DFT results

DFT (r2SCAN) predicts that Gd-substituted wurtzite AlN (16.7% cation-site substitution) (film orientation (0001), -3% biaxial strain, single quasi-random Al<sub>40</sub>Gd<sub>8</sub>N<sub>48</sub> supercell, lowest unconstrained path located for switching 48 formula units) (remark: not checked against measurements) has a ferroelectric switching energy barrier of 59.4 meV per formula unit.
HSE06 on r²SCAN+rVV10 geometries predicts that polar orthorhombic (Pca21) Hf<sub>0.5</sub>Zr<sub>0.5</sub>O<sub>2</sub> with Mn on 6.25% of the cation sites and compensating vacancies on 3.12% of the O sites (zero stress, one Hf<sub>15</sub>Zr<sub>15</sub>Mn<sub>2</sub>O<sub>62</sub> SQS supercell, coherent switching path through the t-phase) (remark: not checked against measurements) has a ferroelectric switching energy barrier of 40.3 meV per formula unit.
HSE06 on r²SCAN+rVV10 geometries gives polar orthorhombic (Pca21) ZrO2 with Y on 6.25% of the cation sites and Ta on 6.25% of the cation sites (stress-free, one quasi-random Zr28Y2Ta2O64 cell, uniform polarization reversal through the tetragonal structure) (remark: not checked against measurements) a ferroelectric switching energy barrier of 36.4 meV per formula unit.
HSE06 on r²SCAN+rVV10 geometries predicts that polar orthorhombic (Pca21) HfO2 with La on 6.25% of the cation sites, Ce on 3.12% of the cation sites and compensating vacancies on 1.56% of the O sites (stress-free, one quasi-random Hf29La2CeO63 cell, uniform polarization reversal through the tetragonal structure) (remark: not checked against measurements; the tetragonal structure is distorted) has a ferroelectric switching energy barrier of 60.0 meV per formula unit.
HSE06 on r²SCAN+rVV10 geometries predicts that polar orthorhombic (Pca21) HfO2 with Dy on 12.5% of the cation sites and compensating vacancies on 3.12% of the O sites (stress-free, one quasi-random Hf28Dy4O62 cell, uniform polarization reversal with the polar and spacer layers swapping roles) (remark: not checked against measurements) has a ferroelectric switching energy barrier of 46.7 meV per formula unit.
HSE06 on r²SCAN+rVV10 geometries gives Sc-substituted wurtzite GaN (25% cation-site substitution) (stress-free, one Ga<sub>36</sub>Sc<sub>12</sub>N<sub>48</sub> SQS, most favourable unconstrained ferroelectric reversal path identified in a cell of 48 f.u.) (remark: not checked against measurements) a ferroelectric switching energy barrier of 88.1 meV per formula unit.
r²SCAN+rVV10 gives wurtzite AlN with Ga on 83.3% of the cation sites (stress-free, one quasi-random Ga40Al8N48 cell, uniform polarization reversal through the layered hexagonal structure) (remark: not checked against measurements) a ferroelectric switching energy barrier of 463.3 meV per formula unit and an energy offset of the reversed-polarization state from the starting state, without dopant migration of 0.0 meV per formula unit.
HSE06 on r²SCAN+rVV10 geometries predicts that polar orthorhombic (Pca21) ZrO<sub>2</sub> with B on 12.5% of the cation sites and compensating vacancies on 3.12% of the O sites (stress-free, one Zr<sub>28</sub>B<sub>4</sub>O<sub>62</sub> SQS, most favourable unconstrained ferroelectric reversal path identified in a cell of 32 f.u.) (remark: not checked against measurements; the polar phase is strongly distorted; the saddle is unconfirmed) has a ferroelectric switching energy barrier of 62.3 meV per formula unit.
HSE06 on r²SCAN+rVV10 geometries predicts that Sc-substituted wurtzite GaN (16.7% cation-site substitution) (film orientation (0001), biaxial strain -2%, one Ga<sub>40</sub>Sc<sub>8</sub>N<sub>48</sub> SQS, switching path: uniform, via layered hexagonal) (remark: not checked against measurements) has a ferroelectric switching energy barrier of 560.3 meV per formula unit.
r²SCAN+rVV10 predicts that polar orthorhombic (Pca21) HfO<sub>2</sub> with Cd on 6.25% of the cation sites and compensating vacancies on 3.12% of the O sites (zero stress, one Hf<sub>30</sub>Cd<sub>2</sub>O<sub>62</sub> SQS supercell, coherent switching path through the t-phase) (remark: not checked against measurements; the tetragonal structure is distorted) has a ferroelectric switching energy barrier of 60.2 meV per formula unit, an energy offset of the reversed-polarization state from the starting state, without dopant migration of 32.8 meV per formula unit and a spontaneous polarization P<sub>s</sub> (half the switched charge along c) of 46.1 μC/cm².
r²SCAN+rVV10 predicts that Ce-substituted Pca2₁ HfO<sub>2</sub>, 9.38% of cation sites (stress-free, one Hf<sub>29</sub>Ce<sub>3</sub>O<sub>64</sub> SQS, most favourable unconstrained ferroelectric reversal path identified in a cell of 32 f.u.) (remark: not checked against measurements) has a ferroelectric switching energy barrier of 57.2 meV per formula unit.
DFT-PBEsol predicts that wurtzite AlN with 6.25% Zn and 2.08% Mo on the cation sublattice (stress-free, one Al<sub>44</sub>Zn<sub>3</sub>MoN<sub>48</sub> SQS, most favourable unconstrained ferroelectric reversal path identified in a cell of 48 f.u.) (remark: not checked against measurements) has a ferroelectric switching energy barrier of 79.8 meV per formula unit.
HSE06 on r²SCAN+rVV10 geometries predicts that Ti-substituted Pca2₁ ZrO<sub>2</sub>, 6.25% of cation sites ((111) layer under equibiaxial strain of +3%, one Zr<sub>30</sub>Ti<sub>2</sub>O<sub>64</sub> special quasi-random cell, domain-wall-free switching through Pbcm with oxygen displaced across the cation layers) (remark: not checked against measurements; the polar phase is strongly distorted) has a ferroelectric switching energy barrier of 207.2 meV per formula unit.
DFT-PBEsol predicts that polar orthorhombic (Pca21) ZrO2 with La on 3.12% of the cation sites and F on 1.56% of the anion sites (stress-free, one quasi-random Zr31LaO63F cell, uniform polarization reversal through the tetragonal structure) (remark: not checked against measurements) has a ferroelectric switching energy barrier of 37.9 meV per formula unit, an energy offset of the reversed-polarization state from the starting state, without dopant migration of 1.4 meV per formula unit and a spontaneous polarization P<sub>s</sub> (half the switched charge along c) of 51.7 μC/cm².
DFT-PBEsol gives polar orthorhombic (Pca21) ZrO2 with Mg on 3.12% of the cation sites and compensating vacancies on 1.56% of the O sites ((111) film at +1% biaxial strain, one quasi-random Zr31MgO63 cell, uniform polarization reversal through the tetragonal structure) (remark: not checked against measurements) a ferroelectric switching energy barrier of 26.2 meV per formula unit, an energy offset of the reversed-polarization state from the starting state, without dopant migration of 6.1 meV per formula unit and a spontaneous polarization P<sub>s</sub> (half the switched charge along c) of 47.5 μC/cm².
DFT (LDA) gives polar Pca2₁ HfO<sub>2</sub> with cation-site fractions of 12.5% In and 12.5% Ta (fully relaxed at zero stress, one Hf<sub>24</sub>In<sub>4</sub>Ta<sub>4</sub>O<sub>64</sub> special quasirandom structure, uniform switching path that exchanges the polar and spacer layers) (remark: not checked against measurements) a ferroelectric switching energy barrier of 93.8 meV per formula unit, an energy offset of the reversed-polarization state from the starting state, without dopant migration of -0.4 meV per formula unit and a spontaneous polarization P<sub>s</sub> (half the switched charge along c) of 56.4 μC/cm².
DFT-PBEsol predicts that ZrO<sub>2</sub> in its polar orthorhombic Pca2₁ form with Ce replacing 12.5% of the cations, the dopants placed on neighbouring sites (unstressed, Zr<sub>28</sub>Ce<sub>4</sub>O<sub>64</sub> simulation cell, uniform polarization switching through a tetragonal intermediate structure) (remark: not checked against measurements) has a ferroelectric switching energy barrier of 19.5 meV per formula unit, an energy offset of the reversed-polarization state from the starting state, without dopant migration of 0.0 meV per formula unit and a spontaneous polarization P<sub>s</sub> (half the switched charge along c) of 47.3 μC/cm².
DFT (LDA) predicts that yttrium- and titanium-doped Pca2_1 Hf<sub>0.5</sub>Zr<sub>0.5</sub>O<sub>2</sub> with the two dopants on 6.25% and 3.12% of the cation sites respectively and 1.56% of the O sites vacant for charge compensation (fully relaxed, one Zr<sub>15</sub>Hf<sub>14</sub>Y<sub>2</sub>TiO<sub>63</sub> SQS, uniform shift-across (SA) switching path through Pbcm, O passing through the cation planes) (remark: not checked against measurements) has a ferroelectric switching energy barrier of 140.1 meV per formula unit, an energy offset of the reversed-polarization state from the starting state, without dopant migration of 6.5 meV per formula unit and a spontaneous polarization P<sub>s</sub> (half the switched charge along c) of 67.4 μC/cm².
DFT-PBEsol gives La-substituted wurtzite GaN (16.7% cation-site substitution) (film orientation (0001), 0% biaxial strain, single quasi-random Ga<sub>40</sub>La<sub>8</sub>N<sub>48</sub> supercell, lowest unconstrained path located for switching 48 formula units) (remark: not checked against measurements) a ferroelectric switching energy barrier of 64.3 meV per formula unit.
HSE06 on r²SCAN+rVV10 geometries predicts that polar orthorhombic (Pca21) ZrO<sub>2</sub> with Mn on 9.38% of the cation sites and compensating vacancies on 4.69% of the O sites (fully relaxed, one Zr<sub>29</sub>Mn<sub>3</sub>O<sub>61</sub> SQS, uniform shift-across (SA) switching path through Pbcm, O passing through the cation planes) (remark: not checked against measurements; a more distorted form of the stress-free polar phase is lower) has a ferroelectric switching energy barrier of 169.1 meV per formula unit.
r²SCAN+rVV10 predicts that wurtzite GaN doped with Sc (25% of all cation sites), with the dopants restricted to alternating c-planes (stress-free conditions, Ga<sub>36</sub>Sc<sub>12</sub>N<sub>48</sub> computational cell, concerted polarization reversal of the whole cell via the layered hexagonal geometry) (remark: not checked against measurements) has a ferroelectric switching energy barrier of 283.9 meV per formula unit and an energy offset of the reversed-polarization state from the starting state, without dopant migration of 0.1 meV per formula unit.
DFT (LDA) predicts that polar Pca2₁ Hf<sub>0.5</sub>Zr<sub>0.5</sub>O<sub>2</sub> with cation-site fractions of 12.5% In and 12.5% Nb (zero stress, one Hf<sub>12</sub>Zr<sub>12</sub>In<sub>4</sub>Nb<sub>4</sub>O<sub>64</sub> SQS supercell, coherent switching path through the t-phase) (remark: not checked against measurements) has a ferroelectric switching energy barrier of 48.4 meV per formula unit, an energy offset of the reversed-polarization state from the starting state, without dopant migration of -1.0 meV per formula unit and a spontaneous polarization P<sub>s</sub> (half the switched charge along c) of 56.4 μC/cm².
r²SCAN+rVV10 gives wz-GaN (biaxially strained (+3%) (0001) film, coherent polarization reversal through the layered hexagonal phase) (remark: not checked against measurements) a ferroelectric switching energy barrier of 440.9 meV per formula unit.
DFT (r2SCAN) predicts that polar Pca2₁ ZrO<sub>2</sub> with cation-site fractions of 3.12% Ga and 3.12% Nb (stress-free, one Zr<sub>30</sub>GaNbO<sub>64</sub> SQS, most favourable unconstrained ferroelectric reversal path identified in a cell of 32 f.u.) (remark: not checked against measurements) has a ferroelectric switching energy barrier of 19.8 meV per formula unit.
HSE06 on r²SCAN+rVV10 geometries predicts that Ce-substituted Pca2₁ HfO<sub>2</sub>, 6.25% of cation sites ((111) layer under equibiaxial strain of +2%, one Hf<sub>30</sub>Ce<sub>2</sub>O<sub>64</sub> special quasi-random cell, domain-wall-free switching through Pbcm with oxygen displaced across the cation layers) (remark: not checked against measurements) has a ferroelectric switching energy barrier of 206.0 meV per formula unit.
DFT-PBEsol predicts that Er-substituted wurtzite GaN (25% cation-site substitution) (stress-free, one Ga<sub>36</sub>Er<sub>12</sub>N<sub>48</sub> SQS, most favourable unconstrained ferroelectric reversal path identified in a cell of 48 f.u.) (remark: not checked against measurements) has a ferroelectric switching energy barrier of 89.2 meV per formula unit.
DFT (LDA) gives polar Pca2₁ Hf<sub>0.5</sub>Zr<sub>0.5</sub>O<sub>2</sub> with cation-site fractions of 3.12% Sc and 3.12% Ta (fully relaxed at zero stress, one Hf<sub>15</sub>Zr<sub>15</sub>ScTaO<sub>64</sub> special quasirandom structure, uniform switching path that exchanges the polar and spacer layers) (remark: not checked against measurements; another path to the same state is lower) a ferroelectric switching energy barrier of 137.3 meV per formula unit.
HSE06 on r²SCAN+rVV10 geometries gives polar orthorhombic (Pca21) ZrO<sub>2</sub> with Ga on 12.5% of the cation sites and compensating vacancies on 3.12% of the O sites (stress-free, one Zr<sub>28</sub>Ga<sub>4</sub>O<sub>62</sub> SQS, most favourable unconstrained ferroelectric reversal path identified in a cell of 32 f.u.) (remark: not checked against measurements; the polar phase is strongly distorted; the saddle is unconfirmed; may be too low) a ferroelectric switching energy barrier of 73.0 meV per formula unit.
DFT-PBEsol predicts that polar orthorhombic (Pca21) HfO2 with uncompensated vacancies on 1.56% of the O sites ((111) film at +2% biaxial strain, Hf32O63 cell, uniform polarization reversal through the tetragonal structure) (remark: not checked against measurements) has a ferroelectric switching energy barrier of 61.8 meV per formula unit, an energy offset of the reversed-polarization state from the starting state, without dopant migration of 2.0 meV per formula unit and a spontaneous polarization P<sub>s</sub> (half the switched charge along c) of 50.0 μC/cm².
HSE06 on r²SCAN+rVV10 geometries predicts that Be-substituted wurtzite ZnO (50% cation-site substitution) (stress-free, one Zn<sub>24</sub>Be<sub>24</sub>O<sub>48</sub> SQS, most favourable unconstrained ferroelectric reversal path identified in a cell of 48 f.u.) (remark: not checked against measurements) has a ferroelectric switching energy barrier of 24.5 meV per formula unit.
DFT-PBEsol predicts that polar orthorhombic (Pca21) ZrO<sub>2</sub> with Gd on 6.25% of the cation sites and compensating vacancies on 1.56% of the O sites (+1% biaxially strained (111) film, disorder represented by a single Zr<sub>30</sub>Gd<sub>2</sub>O<sub>63</sub> SQS, concerted polarization flip, polar and spacer layers exchanging roles) (remark: not checked against measurements) has a ferroelectric switching energy barrier of 15.9 meV per formula unit, an energy offset of the reversed-polarization state from the starting state, without dopant migration of 1.6 meV per formula unit and a spontaneous polarization P<sub>s</sub> (half the switched charge along c) of 45.6 μC/cm².
DFT (r2SCAN) gives wurtzite GaN with In on 33.3% of the cation sites ((0001) film at +2% biaxial strain, one quasi-random Ga32In16N48 cell, uniform polarization reversal through the layered hexagonal structure) (remark: not checked against measurements) a ferroelectric switching energy barrier of 423.2 meV per formula unit, an energy offset of the reversed-polarization state from the starting state, without dopant migration of 0.2 meV per formula unit and a spontaneous polarization P<sub>s</sub> (half the switched charge along c) of 115.8 μC/cm².